DFT results

a-SiO<sub>2</sub> slab with 4.1 surface OH per nm², (ethylcyclopentadienyl)(pyrrolyl)ruthenium adsorbed on a full inhibitor layer of (dimethylamino)trimethylsilane (bound by SiMe3(NMe2) + H* → SiC3H9* + C2H7N; 2.8 per nm²), 1.45 nm² periodic slab model by optB88-vdW//r2SCAN+rVV10 (remark: not checked against measurements; one patch of a glass that a learned potential made; the slab has a lower form) → molecular ΔE<sub>ads</sub> (negative for binding) -0.85 eV
Mo(cht)(CO)<sub>2</sub>*-decorated amorphous HfO<sub>2</sub> (6.7 OH per nm²), made by Mo(cht)(CO)<sub>3</sub> → Mo(cht)(CO)<sub>2</sub>* + CO, reaction Mo(cht)(CO)2* + H2 → Mo(cht)(CO)(H2)* + CO (with further changes of bonds), 1.19 nm² periodic slab, gas held at 10 Pa by transition-state theory on rev-vdW-DF2//r2SCAN+rVV10 (remark: not checked against measurements; a higher saddle may lie on the way; a lower path may exist; one patch of a glass that a learned potential made; the precursor's own reaction is doubtful; the reference surface relaxed to a lower form; the surface rearranged as it relaxed; with estimated vibrations) → lg(k/s⁻¹) for the reaction starting from the adsorbed state, 250 °C -14.3
Ru(0001) surface covered by a quarter monolayer of oxygen on hcp sites in a (2×2) pattern, reaction C3H9Si* → CH3* + C2H6Si* at a full inhibitor layer of (dimethylamino)trimethylsilane (bound by SiMe3(NMe2) → SiC3H9* + C2H6N*; 1.1 per nm²), 1.76 nm² periodic slab model by optB88-vdW//r2SCAN+rVV10 (remark: r2SCAN+rVV10 missed its lab check on layers' densities and losses) → kinetic barrier 1.17 eV
bare TiN(100), reaction [C4H9S]* + RuCpEt(CO)2 → [C4H9S]Ru(C5H5)Et(CO)* + CO (RuCpEt(CO)2 = dicarbonyl(cyclopentadienyl)(ethyl)ruthenium) at a full inhibitor layer of butanethiol (bound by BuSH → C4H9S* + ½ H2; 5.6 per nm²), 1.78 nm² cell, gas at 10 Pa by transition-state theory on r2SCAN+rVV10 (remark: not checked against measurements; from a constrained structure, not a true saddle; the reference layer relaxed to a lower form; with estimated vibrations) → log10 of the probability of reaction per gas-surface collision at 250 °C -53.5
clean tungsten (110) surface, reaction MoCl5 → MoCl4* + Cl* at a full inhibitor layer of pinacolborane (bound by HBpin → BC6H12O2* + ½ H2; 2.7 per nm²), less one molecule per cell,, 1.48 nm² periodic slab model by rev-vdW-DF2//r2SCAN+rVV10 (remark: not checked against measurements; from a constrained structure, not a true saddle) → TS energy relative to separated reactants -5.59 eV, activation energy from the adsorbed state 0.52 eV, increase in TS energy caused by the inhibitor, relative to the uninhibited surface, each at its best site 0.55 eV
Cu(100)-c(2×2)-Cl (fourfold hollow sites), HfCl4 adsorbed, 1.01 nm² periodic slab, gas held at 10 Pa by transition-state theory on r2SCAN+rVV10 (remark: not checked against measurements) → log10 θ<sub>eq</sub> of the intact molecule at 250 °C, neglecting reactions -8.7